First-principles data

rock-salt AgCl (Fm-3m, No. 225), initial structure: rock salt; DFT (r2SCAN); lattice parameter along the a axis 5.545 Å; crystallographic density D$_x$ 5.583 g/cm³; average distance from each atom to its closest neighbor 2.773 Å; minimum distance from Ag to any other atom 2.773 Å; vs measured: a = 5.549 Å (298 K), density = 5.56 g/cm³ (single crystal, 293 K)
Hf4ZrC5 (R-3m), -0.75% biaxial strain in the (0001) plane; DFT (PBEsol); density of states within about 0.2 eV of the Fermi energy 0.145 states/eV per atom; strain energy per atom 2.429 meV per atom; average of the two in-plane principal stresses (tension taken as positive) -4.141 GPa
Ca$_2$Mg$_4$SbBi$_3$ (Cm, No. 8); PET-MAD-S 1.6+D3(BJ) (machine-learned potential) (remark: without LO-TO splitting); highest optical phonon frequency at Γ 275 cm-1
CdCoO$_2$ (R-3m, No. 166), (0001)-plane biaxial strain: +3.6%; LDA (VWN) (remark: doubtful: the average over energy may be far from the value at the Fermi level itself, and can even change the other way); density of states within about 0.2 eV of the Fermi energy 1.207 states/eV per atom
Sn$_2$SSe (P4/mmm, No. 123); DFT (PBE); volume per atom 26.5 Å^3/atom
Li$_2$IrFeO$_4$ (R-3m, No. 166), 1.5 GPa; MACE-MPA-0 (machine-learned potential); volume per atom 9.8 Å^3/atom
HfMoS4, sheet, +2.25% biaxial strain in its plane; DFT (PBEsol); strain energy per atom 12.85 meV per atom; mean in-plane stress (σ$_{xx}$ + σ$_{yy}$)/2 (negative in compression) 2.893 N/m
TaVGe$_2$Si$_2$ (Cm, No. 8); WC; calculated band gap 0.00 eV
SrAl$_3$Ga (Cccm, No. 66); PBE+D3(BJ); density of states within about 0.4 eV of the Fermi energy 0.259 states/eV per atom
RuCuAl$_2$ (Cmme, No. 67), +2.4% uniaxial deformation along [100]; DFT (r2SCAN); maximum distance from Cu to its first-shell neighbors 2.883 Å; average Poisson strain -0.508 %
rhombohedral BaTiO$_3$, -3% uniaxial deformation along [0001]; revPBE (remark: doubtful: the result may have an error that comes from the set-up or the analysis); average electron effective mass 1.30 mₑ; vs measured: unstrained BaTiO3 (P4mm): electron mass = 6.5 m_e
NbV (Cmmm), +1.5% shear strain between [100] and [001]; DFT (PBEsol); density of states within about 0.2 eV of the Fermi energy 1.501 states/eV per atom; ⟨v$_F$⟩ 4.203 10⁵ m/s; strain energy per atom -0.154 meV per atom; shear stress -0.060 GPa
TaWC2 (R-3m), +0.8% uniaxial strain along [1-100]; DFT (PBEsol); lattice parameter along the a axis 3.128 Å; cell parameter along the c axis 15.15 Å; crystallographic density D$_x$ 15.17 g/cm³; average distance from each atom to its closest neighbor 2.192 Å; min. W–1NN distance 2.187 Å; maximum distance from W to its first-shell neighbors 2.193 Å
MoCr$_2$Pb$_6$ (C222, No. 21); DFT (PBEsol) (remark: not the ground state; doubtful: it includes the strain energy of another functional's geometry); formation energy from the elements 0.64 eV atom⁻¹
GeTe (P6$_3$/mmc, No. 194); DFT (r2SCAN); calculated lowest direct band-gap energy E$_{dir}$ 0.275 eV
Ba$_2$HfVS$_6$ (P-3m1, No. 164); DFT (PBE); volume per atom 24.0 Å^3/atom
HgCdC2O6 (R-3), +4.5% biaxial strain in the (0001) plane; PET-OMat-S+D3(BJ) (machine-learned potential); volume per atom 12.4 Å^3/atom
defect chalcopyrite ZnIn$_2$Te$_4$, (001)-plane biaxial strain: +1%; DFT-LDA; strain energy per atom 0.934 meV per atom; average of the two in-plane principal stresses (tension taken as positive) 0.478 GPa
RbFeSn$_3$O$_8$ (Cm, No. 8); PBE+U; net spin moment 0.00 μB per atom
SiSn (P63/mmc); GFN1-xTB (tight binding) (remark: doubtful: it relaxed to a cell whose proportions differ from the given one's by over 8%); elastic stiffness constant C$_{44}$ 111.7 GPa; Poisson's ratio (Hill) 0.353; longitudinal acoustic velocity (polycrystalline average) 4.036 km s⁻¹; polycrystalline shear wave velocity 1.924 km s⁻¹; Debye temperature (elastic) 242.0 K
Si$_5$C$_3$Ge$_2$ (P3m1, No. 156); PET-MAD-S 1.6 (machine-learned potential) (remark: without LO-TO splitting); highest optical phonon frequency at Γ 843 cm-1
ZrSnS$_4$ (Imma, No. 74); DFT (PBE); lowest ω$_{opt}$(Γ) (< 0 if imaginary) 10.11 cm-1
CrF$_2$ (P2$_1$/c, No. 14), [100] axis strained by +2.25%, remaining dimensions unchanged; LAK; average electron effective mass 2.55 mₑ
CsGeBr$_3$ (Pm-3m, No. 221), keeping the CsSnBr$_3$ lattice; DFT (PBEsol); directionally averaged hole effective mass (harmonic mean) 0.120 mₑ
wurtzite AlN, (10-10)-plane biaxial strain: -1.6%; HSEsol; calculated lowest direct band-gap energy E$_{dir}$ 5.447 eV; vs measured: unstrained AlN (wurtzite, P63mc): band gap = 6.2 eV (298 K)
TiZrO$_4$ (P4/mmm, No. 123); DFT (PBEsol); crystallographic density D$_x$ 5.613 g/cm³; average distance from each atom to its closest neighbor 2.119 Å; lattice parameter along the a axis 3.488 Å; cell parameter along the c axis 4.939 Å; average of the 8 shortest interatomic distances from the Ti site 2.110 Å; vs measured: TiZrO4 (orthorhombic, Pbcn): density = 5.15 g/cm³ (theoretical density from unit cell)
CuSn3 (C2/m); DFT-LDA; density of states within about 0.2 eV of the Fermi energy 0.441 states/eV per atom
Co$_6$Ge$_2$Si (P-6, No. 174); PET-OMat-S (machine-learned potential); formation energy from the elements -0.19 eV atom⁻¹
Ta$_2$Nb$_5$P$_7$ (C2/m, No. 12); DFT (PBEsol); density of states within about 0.4 eV of the Fermi energy 0.598 states/eV per atom
TaNbN$_2$ (P3m1, No. 156); DFT (r2SCAN) (remark: doubtful: it includes the strain energy of another functional's geometry); formation energy from the elements -0.94 eV atom⁻¹
HgSTe$_4$ (Pmmn, No. 59); DFT (PBEsol); volume per atom 29.7 Å^3/atom
CaMgPt$_6$O$_8$ (Pm-3, No. 200), +3% (110) biaxial strain, out-of-plane dimension fixed; DFT (PBE) (remark: doubtful); density of states within about 0.4 eV of the Fermi energy 0.254 states/eV per atom